Simulation summary

titanium niobium nitride (TiNb<sub>7</sub>N<sub>12</sub>) [Pm, #6], compare: mixture by DFT (PBEsol) => GGA-PBEsol atomic volume 9.68 Å³ per atom, energy of formation ΔE<sub>f</sub> (GGA-PBEsol) -1.147 eV atom⁻¹
Sr-Pd-Sn compound SrPd<sub>5</sub>Sn<sub>3</sub> [Cmcm, #63] by r2SCAN+rVV10 => ΔE<sub>f</sub> -0.61 eV atom⁻¹
K-Ca compound K<sub>2</sub>Ca<sub>7</sub> [P-3m1, #164] by r2SCAN+rVV10 => mass per unit volume 1.40 g/cm3, E<sub>hull</sub> (compound itself excluded from the hull) 43 meV/atom, E<sub>coh</sub> 1.88 eV atom⁻¹, density of states at the Fermi energy 0.64 per eV per atom
yttrium oxytelluride [P-3m1, #164], point defect H<sub>i</sub> by r2SCAN+rVV10, against HSE06's band edges => ΔE<sub>form</sub>(H_i, q = +1) at the VBM 1.52 eV
NaPrTe2 [I41/amd], (100) surface by r2SCAN+rVV10 (remark: 4f levels left out) => electron affinity χ from a semilocal functional 3.62 eV, ionisation energy I at the semilocal level 4.89 eV
defect chalcopyrite zinc aluminum telluride by r2SCAN+rVV10 => atomic volume 30.4 Å³ per atom
ZrWTeO8 [P2] by r2SCAN meta-GGA => shear modulus 41 GPa, elastic modulus 110 GPa
zircon-type scandium orthoarsenate by r2SCAN meta-GGA => mass per unit volume 4.41 g/cm3, E<sub>hull</sub> (compound itself excluded from the hull) -117 meV/atom, E<sub>coh</sub> 5.51 eV atom⁻¹
Sc3SeS2 [Immm], (103) surface by r2SCAN meta-GGA => electron work function 2.87 eV
lithium vanadium oxide (Li<sub>5</sub>V<sub>12</sub>O<sub>30</sub>) [P2/m, #10] by r2SCAN meta-GGA => shear modulus 41 GPa, elastic modulus 108 GPa
GeTe<sub>5</sub>Zn<sub>3</sub> [P1, #1] by r2SCAN+rVV10 => atomic volume 29.5 Å³ per atom
palladium titanium nitride (PdTi<sub>39</sub>N<sub>40</sub>) [Cm, #8] by r2SCAN meta-GGA => mass per unit volume 5.51 g/cm3, E<sub>coh</sub> 6.60 eV atom⁻¹, density of states at the Fermi energy 0.40 per eV per atom
gold niobium telluride (Au<sub>3</sub>NbTe<sub>4</sub>) [P-43m, #215] by r2SCAN+rVV10 => atomic volume 29.9 Å³ per atom
calcium thorium oxide (Ca<sub>2</sub>ThO<sub>3</sub>) [P6<sub>3</sub>/mmc, #194], (21-30) surface plane by r2SCAN meta-GGA => electron work function 2.45 eV
A15 Nb<sub>3</sub>Pt(321) slab [Pm-3n, #223] by r2SCAN meta-GGA => γ<sub>surf</sub> 2.58 J/m2
Ti-Rh-Ag-Au compound Ti<sub>3</sub>Rh<sub>2</sub>AgAu [Cmmm, #65] by r2SCAN meta-GGA => compression modulus 153 GPa
Mg<sub>16</sub>O<sub>32</sub>SbZr<sub>7</sub> [P2/m, #10] by r2SCAN meta-GGA => atomic volume 12.9 Å³ per atom
scandium aluminum oxide (ScAl<sub>7</sub>O<sub>12</sub>) [R3c, #161] by r2SCAN meta-GGA => net magnetic moment μ 0.00 μ_B/atom
La<sub>2</sub>Mg<sub>2</sub>O<sub>12</sub>SbSr<sub>2</sub>Ta [R3, #146] by HSE06 hybrid DFT => net magnetic moment μ 0.00 μ_B/atom
AlIn<sub>2</sub>Li<sub>3</sub>S<sub>10</sub>Zn<sub>4</sub> [P1, #1] by r2SCAN+rVV10 => ΔE<sub>f</sub> -1.10 eV atom⁻¹
CaLaAlGeN4 [P21] by HSE06 hybrid DFT => net magnetic moment μ 0.00 μ_B/atom
strontium metagermanate [Pm-3m, #221] by DD-RSH-CAM with spin-orbit coupling => offset of the lowest direct gap above the band gap calculated with DD-RSH-CAM 0.64 eV
silver iron chromium selenide (Ag<sub>2</sub>FeCrSe<sub>4</sub>) [R3m, #160] by r2SCAN meta-GGA => atomic volume 21.3 Å³ per atom
molybdenum gold nitride (Mo<sub>3</sub>Au<sub>2</sub>N<sub>2</sub>) [P-3m1, #164] by r2SCAN meta-GGA => atomic volume 12.9 Å³ per atom